DFT results

HSE06 on r2SCAN geometries run on amorphous In-Zn mixed oxide with a molar In-to-Zn ratio of 1:1, O atom (neighbours Zn at 1.93 Å (which has 4 O), Zn at 1.96 Å (4 O), In at 2.06 Å (5 O), Zn at 2.23 Å (4 O); 2.31 Å from the defect) at interstitial H (charge 0; as H on metal; nearest metals Zn at 1.7 Å, Zn at 1.9 Å, Zn at 2.5 Å, Zn at 3.1 Å and Zn at 3.1 Å) (remark: a learned potential made the glass; the structure isn't a minimum in HSE06; this form is never the stable one in HSE06) finished: site-projected s spin magnetisation (PAW sphere) = 0.006 electrons, spin-up minus spin-down p occupancy of the atom's PAW sphere = 0.077 electrons
r2SCAN with semicore states run on amorphous In-Ga-Zn oxide (In:Ga:Zn = 3:1:2), O atom (bonded to 2 In and 1 Ga at 1.86 to 2.15 Å), defect-free, quenched sample 5 (remark: such values missed their lab check; a learned potential made the glass) finished: NQCC C_Q for ¹⁷O = 5.62 MHz
HSE06 run on rhombohedral AlLaO3 (R-3c, No. 167), missing O atom paired with a missing O atom, ground-state structure at each charge state q (remark: rough, as the host's stress is far from linear; not checked against measurements) finished: lowest principal elastic dipole moment at charge 0 (positive sign: defect expands the lattice) = -4.9 eV, intermediate principal elastic dipole component, charge 0 (sign convention: positive = expansive) = -4.0 eV, highest principal component of the elastic dipole tensor, P_max (charge state 0, positive for expansion of the host) = 0.9 eV
r2SCAN run on hcp Ru(0001) / L12 Al3Li(111) junction, listed bottom to top, 4:1 surface-cell match, strain ≤ 2.3%, close-packed rows parallel (remark: an idealized interface) finished: net Bader charge per unit area of the lower Ru = -13.9 e/nm², Bader net charge per unit area, upper Al3Li = 13.9 e/nm²
r2SCAN-D4/SMD//B3LYP-D4 with no outer waters and a literature proton hydration energy run on acid dissociation [Mn(OH)3(H2O)]⁻ ⇌ [Mn(OH)4]²⁻ + H⁺ in aqueous solution (remark: the same calculation in ωB97M-V/SMD missed its lab check; the method's mean absolute error on like measurements is 4.0 log units) finished: acid dissociation exponent at 25 °C = 16.9
RPBE run on Cl2(ads) on clean W(110), coverage 0.88 per nm², reacted: split into 2 × Cl (on W), 1 Cl-Cl bond opened (remark: the same calculation in r2SCAN+rVV10 missed its lab check) finished: reaction energy for chemisorption from the gas, with reaction at the surface (negative = exothermic) = -4.83 eV
r2SCAN+rVV10 run on amorphous SiOₓ with x = 1.5 (modelled as Si44O66), reaction Si-Si + H2O → Si-OH + H-Si of one molecule with one Si-Si bond, at one 2.41 Å bond picked for a low transition state, with the attacked Si bonded to 2 O and 2 Si, and the leaving Si to 4 Si at angles of 97°, 118° and 121° to the bond, with the molecule beside it, before it reacts (remark: the glass is a bond-switching model) finished: attacked-Si Bader charge = 1.88 e, atoms-in-molecules (AIM) net charge of the leaving silicon = 0.29 e, partial charge (Bader) on the molecule's O = -1.28 e, net Bader charge on the transferring H = 0.64 e
ωB97M-V//ωB97X-D3(BJ) run on electron-attachment-induced CF3 loss from gas-phase Al(CF3)2 giving Al(CF3)⁻ (remark: not checked against measurements) finished: thermodynamic energy threshold E_thr at 0 K = 1.02 eV